* Ca2Cu3PdGe2P2 (C2, No. 5): PET-OMat-S (machine-learned potential) (remark: without LO-TO splitting) ω_max(Γ) 314 1/cm
* V2RhCo (P4/mmm): PET-OMat-S (machine-learned potential) cell volume per atom 12.7 Å³ per atom
* Sr3MoO6 (C2/m): CAM-B3LYP computed lowest direct bandgap 6.965 eV, median of the optical transition energies 12.52 eV
* MoGe2 (P6222), -1.5% biaxial strain in the (0001) plane: r2SCAN0 computed lowest direct bandgap 1.587 eV, E_strain 8.007 meV/atom, average in-plane normal stress (+ tensile, − compressive) -6.035 GPa